Simulation summary

| Formula | Symmetry | Functional | Theoretical bandgap energy [eV] |
|---|---|---|---|
| NaLi2AgI4 | I-42m | DD-RSH-CAM | 5.64 |